Calculated properties

- tetragonal In2SeS2 (No. 109): HSE06 with spin-orbit coupling, on the junction's k-mesh calculated bandgap of the junction crystal including SOC 2.64 eV
- rhombohedral Ni3TeO6 (No. 146): DFT-r2SCAN density ρ 6.42 g/cc, signed distance to the hull of all other phases (positive above) -35 meV per atom, atomization energy per atom 4.50 eV per atom